a mean-field microkinetic model on RPBE//rev-vdW-DF2 (worse than guessing on published processes) gives IrCp(CO)₂-based thermal ALD of Ir on the Ir(111) substrate with (CH3)2NNH2 as the reactant gas (doses: 10 Pa for 2 s then 100 Pa for 10 s, with 5 s purges) (remark: this model missed its lab check; the precursor already loosens a ligand as it lands; the model has no sink for the precursor's carbon, so any that stays limits growth; self-limited growth) a net growth per cycle (GPC) of Ir at 400 °C of 2.7 atoms/nm².